Calculated properties

[PBEsol+SOC] thorium scandium arsenide ThSc3As4 [Pm-3m], Sn_As (next to 6 Sc), 25% Sn: density of states within about 0.4 eV of the Fermi level = 0.319 states/eV per atom
[PBEsol] strontium magnesium hydride Sr2MgH6, (10-10) thin film, about 9 Å thick (on the ordered crystal's own axes), with Cl for the outermost H: height between the outermost atoms = 9.391 Å, distance from a replaced site to the nearest atom of the rest of the film = 2.581 Å